Computed values

Compound & Case & Functional & Remark & Result \\
\hline
(0001) face of bare cobalt & ordered monolayer of the carboxylic acid C7H6O2 (R-COOH → RCOO* + ½ H2, R = phenyl), packing density 3.17 molecules/nm², 1 per supercell & r2SCAN+rVV10 on rev-vdW-DF2 geometries & not checked against measurements & grafting energy per molecule from the vapour onto the ungrafted surface (favourable when negative) -1.32 eV; work function of the unfunctionalized surface 5.10 eV \\
(100) face of bare copper & ordered monolayer of the phosphonic acid C18H39O3P (R-PO(OH)2 → RPO3H* + ½ H2, R = octadecyl), packing density 4.51 molecules/nm², 2 per supercell & BEEF-vdW on rev-vdW-DF2 geometries & not checked against measurements & grafting energy per molecule from the vapour onto the ungrafted surface (favourable when negative) -2.43 eV; work function of the unfunctionalized surface 4.73 eV \\
(110) face of bare molybdenum & ordered monolayer of the phosphonic acid C12H11O3P (R-PO(OH)2 → RPO3H* + ½ H2, R = biphenyl-4-yl), packing density 4.77 molecules/nm², 2 per supercell & BEEF-vdW on rev-vdW-DF2 geometries & not checked against measurements & grafting energy per molecule from the vapour onto the ungrafted surface (favourable when negative) -2.79 eV; work function of the unfunctionalized surface 4.79 eV \\
clean monoclinic HfO2(001) & ordered monolayer of the phosphonic acid C11H25O3P (R-PO(OH)2 → RPO3H* + H*, R = undecyl, H* on a surface anion), packing density 3.79 molecules/nm², 1 per supercell & rev-vdW-DF2 & not checked against measurements; includes a rearrangement of the surface & grafting energy per molecule from the vapour onto the ungrafted surface (favourable when negative) -4.26 eV; SAM formation energy per area vs the unfunctionalized surface and gas-phase precursor (favorable when negative) -16.1 eV/nm² \\
bare α-Al2O3(0001) & ordered monolayer of the alcohol C12H26O (R-OH → RO* + H*, R = dodecyl, H* on a surface anion), 2.56 molecules per nm², 1 per cell & BEEF-vdW on rev-vdW-DF2 geometries & not checked against measurements & grafting energy per molecule from the vapour onto the ungrafted surface (favourable when negative) -2.32 eV \\
(110) face of bare tungsten & ordered monolayer of the amine C12H27N (R-NH2 → RNH2*, R = dodecyl), packing density 4.04 molecules/nm², 2 per supercell & BEEF-vdW on rev-vdW-DF2 geometries & not checked against measurements & grafting energy per molecule from the vapour onto the ungrafted surface (favourable when negative) -1.45 eV; work function of the unfunctionalized surface 5.07 eV \\
bare Ru(0001) & ordered monolayer of the alcohol C8H18O (R-OH → RO* + ½ H2, R = octyl), 5.29 molecules per nm², 1 per cell & r2SCAN+rVV10 on rev-vdW-DF2 geometries & not checked against measurements & grafting energy per molecule from the vapour onto the ungrafted surface (favourable when negative) -1.38 eV; work function of the unfunctionalized surface 5.17 eV \\
bare Au(111) & ordered monolayer of the phosphonic acid C12H27O3P (R-PO(OH)2 → RPO3H* + ½ H2, R = dodecyl), 3.92 molecules per nm², 2 per cell & r2SCAN+rVV10 on rev-vdW-DF2 geometries & not checked against measurements; without the herringbone reconstruction & grafting energy per molecule from the vapour onto the ungrafted surface (favourable when negative) -1.47 eV; work function of the unfunctionalized surface 5.30 eV \\
clean monoclinic WO3(001) & ordered monolayer of the carboxylic acid C12H24O2 (R-COOH → RCOO* + H*, R = undecyl, H* on a surface anion), packing density 1.84 molecules/nm², 1 per supercell & r2SCAN+rVV10 on rev-vdW-DF2 geometries & not checked against measurements; protons moved, so the layer isn't quite the equation's product & grafting energy per molecule from the vapour onto the ungrafted surface (favourable when negative) -2.12 eV \\
bare Cu2O(111) & ordered monolayer of the sulfonic acid C12H26O3S (R-SO3H → RSO3* + H*, R = dodecyl, H* on a surface anion), 4.84 molecules per nm², 3 per cell & rev-vdW-DF2 & not checked against measurements; a non-stoichiometric surface may be more stable; not every molecule is bonded to the surface; protons moved, so the layer isn't quite the equation's product; includes a rearrangement of the surface & grafting energy per molecule from the vapour onto the ungrafted surface (favourable when negative) -2.49 eV; SAM formation energy per area vs the unfunctionalized surface and gas-phase precursor (favorable when negative) -12.1 eV/nm² \\
adsorbate-free anatase TiO2(101) & ordered monolayer of the thiol C11H24S (R-SH → RS* + H*, R = undecyl, H* on a surface anion), packing density 5.17 molecules/nm², 2 per supercell & optB88-vdW on rev-vdW-DF2 geometries & not checked against measurements; protons moved, so the layer isn't quite the equation's product & grafting energy per molecule from the vapour onto the ungrafted surface (favourable when negative) -2.05 eV \\
Si(111) with a full monolayer of atomic H in atop positions & ordered monolayer of the alkyne C14H26 (Si-H* + R-C≡CH → Si-CH=CHR*, R = dodecyl), packing density 3.13 molecules/nm², 2 per supercell & optB88-vdW on rev-vdW-DF2 geometries & not checked against measurements & grafting energy per molecule from the vapour onto the ungrafted surface (favourable when negative) -3.26 eV \\
bare TiN(100) & ordered monolayer of the phosphonic acid C2H7O3P (R-PO(OH)2 → RPO3H* + ½ H2, R = ethyl), 4.48 molecules per nm², 2 per cell & optB88-vdW on rev-vdW-DF2 geometries & not checked against measurements & grafting energy per molecule from the vapour onto the ungrafted surface (favourable when negative) -3.45 eV \\
bare wurtzite ZnO(10-10) & ordered monolayer of the phosphonic acid C7H9O3P (R-PO(OH)2 → RPO3H* + H*, R = benzyl, H* on a surface anion), 2.98 molecules per nm², 1 per cell & optB88-vdW on rev-vdW-DF2 geometries & not checked against measurements & grafting energy per molecule from the vapour onto the ungrafted surface (favourable when negative) -3.95 eV \\
bare Ta(110) & ordered monolayer of the phosphonic acid C18H39O3P (R-PO(OH)2 → RPO3H* + ½ H2, R = octadecyl), 5.21 molecules per nm², 2 per cell & rev-vdW-DF2 & not checked against measurements & grafting energy per molecule from the vapour onto the ungrafted surface (favourable when negative) -4.35 eV; SAM formation energy per area vs the unfunctionalized surface and gas-phase precursor (favorable when negative) -22.7 eV/nm²; work function of the unfunctionalized surface 5.01 eV \\